First-principles data

Calculations on the reaction Ru(dmbd)(CO)3 → Ru(dmbd)(CO)2* + CO (Ru(dmbd)(CO)3 = tricarbonyl(2,3-dimethylbutadiene)ruthenium) on bare amorphous Al₂O₃ surface (A = 1.11 nm² per cell) with r²SCAN+rVV10 (remark: one patch of a glass that a learned potential made) yield a Ru–O bond length of the newly formed bond in the product of 2.24 Å.